Calculated properties

Within r²SCAN + spin-orbit coupling, hole carriers in rhombohedral Ga4CdAs4Se in R3m (remark: The undoped crystal's own electrons and holes change the coefficient by 10 μV/K or more up to 10¹⁸ per cm³ at 900 K, and the second set's often at heavier doping and lower temperature too. Those values hang on the gap, and on giving electrons and holes the same relaxation time. r2SCAN usually makes a gap too narrow. HSE06 gives these bands a gap of 1.04 eV) is found to have a thermopower S with 1e+18 carriers/cm³ at 300 K of 368 uV/K, a thermopower S with 1e+19 carriers/cm³ at 300 K of 194 uV/K, a thermopower S with 1e+20 carriers/cm³ at 300 K of 86 uV/K and a thermopower S with 1e+21 carriers/cm³ at 300 K of 39 uV/K.